## Pt3Al in P-6m2, No. 187, at the lattice parameters of Au3Al
DFT-LDA results
near-Fermi-level density of states (DOS, window half-width ≈ 0.2 eV): 0.577 states/eV per atom

## LaHg3Al in I4mm, No. 107
WC results
volume per atom: 23.7 Å³ per atom

## Al5P4Sb in R3m, +0.5% biaxial strain in the (0001) plane
DFT (r2SCAN) results
E(ε) − E(0): 0.617 meV atom⁻¹
average in-plane stress (σxx + σyy)/2 (tensile > 0): 0.883 GPa

## SrRh2Zn in R-3m, No. 166
hybrid DFT (HSE06) results
calculated band gap: 0.00 eV

## SbTeSe in P-1, No. 2
DFT-LDA results
volume per atom: 27.9 Å³ per atom

## BaPdSi3 in I4mm
DFT (r2SCAN) results
electrical resistivity at 300 K: 26.4 μΩ·cm

## CdZnSeTe in I212121, at 8 GPa
hybrid DFT (HSE06) results
remark: without LO-TO splitting
highest phonon wavenumber at q = 0 (without LO–TO splitting): 248 cm^-1

## Nb4Mo3Pt in Pmmm, No. 47
MACE-MPA-0 (machine-learned potential) results
volume per atom: 16.9 Å³ per atom